formula	symmetry	case	theory	remark	solute–vacancy binding energy (positive = attractive) [eV]
Mo2C	Pbcn	Ti migration by the vacancy mechanism, on Mo's site, paired with a vacancy of Mo, axes a < c < b	optB86b-vdW on r²SCAN geometries	not checked against measurements	0.01